Q: What does hybrid DFT (HSE06) give for a Sr substitutional on Ga in wurtzite GaN (μ_tot(q = +1) = 2 μB, μ_tot(q = 0) = 1 μB) (remark: from an extrapolated curve; such values missed their lab check)?
A: The Franck–Condon relaxation energy in charge state +1 after a vertical transition from charge state 0 is 0.54 eV and the Huang–Rhys factor on the q = +1 potential energy surface, starting from the q = 0 structure is 16.

Task: estimate the DFT (r2SCAN) result for the Li interstitial in monoclinic HfO2 (space group No. 14) (μ_tot(q = 0) = 1 μB, μ_tot(q = -1) = 0 μB) (remark: one charge is never the lowest (negative U); one charge would lose its carrier to a band; such values missed their lab check).
Answer: Franck–Condon relaxation energy in charge state 0 after a vertical transition from charge state -1 0.74 eV, Huang–Rhys factor on the q = 0 potential energy surface, starting from the q = -1 structure 21, effective phonon energy ħΩ in charge state 0, along the 0/-1 configuration coordinate 25 meV and effective phonon energy ħΩ in charge state -1, along the 0/-1 configuration coordinate 24 meV

Task: estimate the HISS result for the Li interstitial neighboring Zn at a substitutional site in diamond cubic Si (μ_tot(q = 0) = 1 μB, μ_tot(q = -1) = 0 μB) (remark: such values missed their lab check).
Answer: Franck–Condon relaxation energy in charge state 0 after a vertical transition from charge state -1 0.15 eV, Huang–Rhys factor on the q = 0 potential energy surface, starting from the q = -1 structure 6.3, effective phonon energy ħΩ in charge state 0, along the 0/-1 configuration coordinate 23 meV, Franck–Condon relaxation energy in charge state -1 after a vertical transition from charge state 0 0.21 eV, Huang–Rhys factor on the q = -1 potential energy surface, starting from the q = 0 structure 7.1 and effective phonon energy ħΩ in charge state -1, along the 0/-1 configuration coordinate 30 meV

Task: estimate the DFT (r2SCAN) result for a Ni substitutional on Ga in zinc-blende GaAs (space group No. 216) (μ_tot(q = -1) = 2 μB, μ_tot(q = -2) = 1 μB) (remark: one charge would lose its carrier to a band; such values missed their lab check).
Answer: Franck–Condon relaxation energy in charge state -1 after a vertical transition from charge state -2 0.13 eV, Huang–Rhys factor on the q = -1 potential energy surface, starting from the q = -2 structure 8.9, effective phonon energy ħΩ in charge state -1, along the -1/-2 configuration coordinate 14 meV, Franck–Condon relaxation energy in charge state -2 after a vertical transition from charge state -1 0.12 eV, Huang–Rhys factor on the q = -2 potential energy surface, starting from the q = -1 structure 8.6 and effective phonon energy ħΩ in charge state -2, along the -1/-2 configuration coordinate 13 meV

Task: estimate the hybrid DFT (HSE06) result for the H interstitial neighboring a Mg substitutional on Si in alpha-quartz SiO2 (space group No. 154) (total magnetic moment 0 μB for q = +1 and 1 μB for q = 0, metastable configuration at q = +1) (remark: it has rearranged away from the named sites; a lower electronic state was found; such values missed their lab check).
Answer: Franck–Condon relaxation energy in charge state +1 after a vertical transition from charge state 0 2.40 eV and Franck–Condon relaxation energy in charge state 0 after a vertical transition from charge state +1 5.08 eV

Q: What does DFT (r2SCAN) give for an As substitutional on Si in β-Si3N4 (μ_tot(q = -1) = 0 μB, μ_tot(q = -2) = 1 μB) (remark: it has rearranged away from the named sites; one charge is never the lowest (negative U); such values missed their lab check)?
A: The Franck–Condon relaxation energy in charge state -1 after a vertical transition from charge state -2 is 1.65 eV, the Huang–Rhys factor on the q = -1 potential energy surface, starting from the q = -2 structure is 33, the effective phonon energy ħΩ in charge state -1, along the -1/-2 configuration coordinate is 46 meV, the Franck–Condon relaxation energy in charge state -2 after a vertical transition from charge state -1 is 1.34 eV, the Huang–Rhys factor on the q = -2 potential energy surface, starting from the q = -1 structure is 41 and the effective phonon energy ħΩ in charge state -2, along the -1/-2 configuration coordinate is 29 meV.

Q: What does DFT (r2SCAN) give for a Co substitutional on Hf in ZrHfO4 (space group No. 7) (μ_tot(q = -2) = 3 μB, μ_tot(q = -3) = 2 μB) (remark: from an extrapolated curve; such values missed their lab check)?
A: The Franck–Condon relaxation energy in charge state -3 after a vertical transition from charge state -2 is 0.89 eV and the Huang–Rhys factor on the q = -3 potential energy surface, starting from the q = -2 structure is 40.

Q: What does HISS give for a Sn substitutional on Al in wurtzite AlN (μ_tot(q = +1) = 0 μB, μ_tot(q = 0) = 1 μB) (remark: one charge is never the lowest (negative U); such values missed their lab check)?
A: The Franck–Condon relaxation energy in charge state +1 after a vertical transition from charge state 0 is 1.34 eV, the Huang–Rhys factor on the q = +1 potential energy surface, starting from the q = 0 structure is 31, the effective phonon energy ħΩ in charge state +1, along the +1/0 configuration coordinate is 39 meV, the Franck–Condon relaxation energy in charge state 0 after a vertical transition from charge state +1 is 1.04 eV, the Huang–Rhys factor on the q = 0 potential energy surface, starting from the q = +1 structure is 24 and the effective phonon energy ħΩ in charge state 0, along the +1/0 configuration coordinate is 39 meV.